Within r²SCAN, CaGaAl (P63/mmc) (remark: doubtful: it relaxed to a cell whose proportions differ from the given one's by over 8%) is found to have a near-Fermi-level density of states (DOS, window half-width ≈ 0.4 eV) of 0.404 states/eV per atom.
Within GGA-PBEsol, Ga2SeTe2 (Imm2, No. 44) (under uniaxial strain of +1.5% in the [100] direction) is found to have an energy relative to the unstrained structure of 1.165 meV per atom and an applied uniaxial stress (σ > 0 for tension) of 0.920 GPa.